compound & symmetry & system & functional & remark & result \\
\hline
Ba2ZrPbO6 & P4/mmm & 2 + 2 superlattice & GGA-PBEsol & - & volume 15.3 Å³ per atom \\
NaTi2O3 & P-3m1 & - & GGA-PBE & - & volume 10.5 Å³ per atom \\
K$_{4}$Cl$_{2}$IBr & P2/m & superlattice with 1/1 periodicity & GGA-PBEsol & - & mean electron mass 0.38 electron masses \\
NbWSSe3 & Pmm2 & - & LDA & - & calculated band gap 0.00 eV \\
Cd$_{2}$TeSe & P4/mmm & superlattice with 3/3 periodicity & GGA-PBE & - & volume 26.3 Å³ per atom \\
SnMgGe2N4 & Cm & - & GGA-PBEsol & - & volume 13.3 Å³ per atom \\
Bi$_{2}$Se$_{3}$ & - & nanosheet, 180°-twisted bilayer, Se-on-Se stacking & PBE+D4 & - & electron affinity 5.01 eV \\
CoIr & P$\bar{3}$m1 & superlattice with 3/3 periodicity & GGA-PBE & - & volume 13.0 Å³ per atom \\
MnNi3Al2Zn2 & P4mm & 2 + 2 superlattice & WC & - & density of states within about 0.4 eV of the Fermi level 0.504 states/eV per atom; spin polarisation near the Fermi level -15.23 %; largest spin moment on one atom 2.461 μB \\
Al$_{2}$Ga$_{2}$P$_{3}$N & Cm & superlattice with 2/2 periodicity & PBE+D3(BJ) & doubtful: it includes the strain energy of another functional's geometry & energy of formation -0.46 eV per atom \\
Tl$_{2}$O & - & nanosheet, bilayer, one layer rotated by 180°, Tl over deeper-lying Tl & GGA-PBEsol & - & electron affinity 4.07 eV \\
Sc$_{2}$SeTe$_{2}$ & - & nanosheet, parallel-stacked bilayer, Te on top of Te & LDA & doubtful & electron affinity 5.26 eV \\